Calculated properties

According to HSE06 with spin–orbit coupling, holes in Ba3Zr2TiO9 in P-3m1 has a thermoelectric power at 600 K and a carrier density of 1e+18 cm⁻³ of 806 μV/K, a thermoelectric power at 600 K and a carrier density of 1e+19 cm⁻³ of 608 μV/K, a thermoelectric power at 600 K and a carrier density of 1e+20 cm⁻³ of 410 μV/K and a thermoelectric power at 600 K and a carrier density of 1e+21 cm⁻³ of 213 μV/K. According to r2SCAN, strontium indium rhodium oxide (Sr₂InRh₃O₈) in R3m (temperature: 600 K) has a median velocity of phonons carrying heat along the best-conducting direction of 2.1 km s⁻¹ and a median τph (heat carriers, highest-κ direction) of 1.0 ps. According to r2SCAN, Ca₂BeSi₂O₇ in P4̄2₁m (temperature: 600 K) has a size of cubic forces relative to harmonic forces in per cent for classical thermal motion of 19, a percent 4-phonon contribution to τ⁻¹ of heat-carrying phonons of 26 and a wave-like tunneling share of κL in percent of 41. At the r2SCAN level, yttrium carbodiimide in C2/m shows a mean linear expansion coefficient α at 1000 K of 9.8 10⁻⁶/K. According to HSE06 with spin–orbit coupling, holes in Ba2Mg3F10 in C2/m (remark: The holes are so heavy that they may hop rather than move in bands, which the calculation assumes) has a thermoelectric power at 300 K and a carrier density of 1e+18 cm⁻³ of 733 μV/K, a thermoelectric power at 300 K and a carrier density of 1e+19 cm⁻³ of 534 μV/K, a thermoelectric power at 300 K and a carrier density of 1e+20 cm⁻³ of 336 μV/K and a thermoelectric power at 300 K and a carrier density of 1e+21 cm⁻³ of 143 μV/K. At the r2SCAN+U level, cryolite-type sodium hexafluoronickelate(III) shows an rms vibrational amplitude of Na in the a direction at 298 K of 0.125 angstrom, a b-axis RMS displacement of Na at 298 K of 0.114 angstrom, a u_rms,∥c(Na, 298 K) of 0.139 angstrom, an rms vibrational amplitude of Ni in the a direction at 298 K of 0.087 angstrom, a b-axis RMS displacement of Ni at 298 K of 0.083 angstrom and a u_rms,∥c(Ni, 298 K) of 0.089 angstrom. According to r2SCAN+rVV10, strontium calcium arsenide (Sr₂CaAs₂) in Ibam (temperature: 600 K) has a κL,a of 0.98 W/m·K, a lattice contribution to the b-axis thermal conductivity of 0.69 W/m·K and a lattice thermal conductivity along the c axis of 0.89 W/m·K. According to r2SCAN, LiSi₂N₃ in Cmc2₁ (temperature: 300 K) has an upper cut-off frequency enclosing 50% of the integrated spectral thermal conductivity κ(ω) for 100 nm grains of 199 1/cm and an upper cut-off frequency enclosing 90% of the integrated spectral thermal conductivity κ(ω) for 100 nm grains of 374 1/cm. At the r2SCAN with spin–orbit coupling level, electrons in Ca2Ge3O8 in C2/m shows a thermoelectric power at 300 K and a carrier density of 1e+18 cm⁻³ of -375 μV/K, a thermoelectric power at 300 K and a carrier density of 1e+19 cm⁻³ of -187 μV/K and a thermoelectric power at 300 K and a carrier density of 1e+20 cm⁻³ of -56 μV/K. According to r2SCAN, the Ba 3d level in 2H-barium nickelate (reference: barium, in space group 229) has a core-level-to-VBM binding energy difference of 778.27 eV, a core-electron binding energy shift (ΔCEBE) of -2.23 eV, an initial-state shift of -4.03 eV and a screening correction to the initial-state core-level shift of 1.80 eV. According to r2SCAN, calcium bismuth oxide (Ca₄Bi₆O₁₃) in Amm2 has a frequency of the strongest Raman-active phonon of 583 1/cm, a Raman peak area percent (strongest line) of 15, a scattering efficiency of the strongest Raman line of 440 ×10⁻⁹ per cm per sr, a total Raman scattering efficiency S of 3100 ×10⁻⁹ per cm per sr and an average electronic permittivity εel of 4.99. At the PBEsol with spin–orbit coupling level, intermetallic Mg₃Pt₂Au in P4/mmm shows a ρa(300 K) of 6.5 uOhm cm and a c-axis resistivity at 300 K of 4.6 uOhm cm.